Calculated properties

wurtzite GaN (P63mc), As on N's site next to a vacancy of Ga, net spin 1 μB at charge 0 and 0 μB at charge -1
functional: r2SCAN
remark: the same atoms are lower as another defect; it has rearranged away from the named sites; one vibration describes it poorly; one charge is never the lowest (negative U); from an extrapolated curve; such values missed their lab check
Huang–Rhys factor S for relaxation in charge state -1 from the geometry of charge state 0: 110

freestanding (011)-oriented HfO2 thin film 8 cation layers thick, cut from the ferroelectric orthorhombic Pca2_1 phase, clean slab at -3% equibiaxial strain, polar axis along [001]
functional: r²SCAN+rVV10
remark: not checked against measurements; it may have no barrier to the lower form; only metastable
E_vac(P+ face) − E_vac(P− face): -1.51 eV

elemental silicon (Fd-3m), interstitial copper at an intrinsic stacking fault on the (111) plane, q = +1
functional: r²SCAN (VASP)
remark: not checked against measurements
ΔE_seg, most favourable site in the fault, negative values favouring segregation: -0.068 eV

gas-phase ion-pair formation e⁻ + Mo(C4H6)(CO) → Mo(CO)⁻ + 1,3-C4H6⁺ + e⁻, ligand: butadiene
functional: B2GP-PLYP-D3(BJ)//ωB97X-D3(BJ)
remark: not checked against measurements; the double hybrid and the other functionals disagree; a ground state's spin is unsure
thermochemical threshold at 0 K: 11.40 eV

adlayer of TiCp on Al-terminated γ-TiAl(110), slab area 1.37 × 10⁻¹⁴ cm² per cell
functional: optB88-vdW//rev-vdW-DF2
remark: not checked against measurements; at best metastable in rev-vdW-DF2
average formation energy per adsorbate at a coverage of 5.1 nm⁻², relative to bulk Ti and gas-phase CH4 and H2: 4.79 eV

electron-impact fragmentation of GaF3(CO) gas into the anion GaF3⁻ and the cation CO⁺
functional: ωB97M-V//ωB97X-D3(BJ)
remark: not checked against measurements
thermochemical threshold at 0 K: 12.84 eV

clean (110) surface of tungsten, reaction Hf(NEtMe)4 → Hf(NEtMe)3* + NEtMe* (Hf(NEtMe)4 = tetrakis(ethylmethylamido)hafnium) at a full inhibitor layer of butylphosphonic acid (bound by BuPO3H2 → PC4H10O3* + ½ H2; 5.4 per nm²), 1.48 nm² of surface per supercell
functional: r²SCAN+rVV10
remark: not checked against measurements; a surface atom is drawn up, over an unknown barrier; its electronic state is in doubt; the inhibitors move aside, over an unknown barrier; the top may be a constrained point on the way into the layer
TS energy relative to separated reactants: 9.43 eV
ΔE_TS, inhibited minus uninhibited surface, each at its best site: 12.70 eV

a free-standing (101) film of 8 cation layers cut from polar orthorhombic (Pca21) ZrO2, polar axis c, with 3 HF taken up on each face per 37 Å² cell
functional: r²SCAN+rVV10
remark: not checked against measurements; it may have no barrier to the lower form; only metastable
mean bond length of F bound to 1 cation (at the polarization's negative face): 1.97 Å
mean Bader charge of F bound to 1 cation (at the polarization's negative face): -0.73 e
mean cation–F bond length for 2-coordinate F on the negatively polarized surface: 2.13 Å
mean Bader charge on F atoms coordinated to 2 cations on the negatively poled surface: -0.78 e
mean cation–O bond length for 3-coordinate O on the negatively polarized surface: 2.10 Å
mean Bader charge on O atoms coordinated to 3 cations on the negatively poled surface: -1.30 e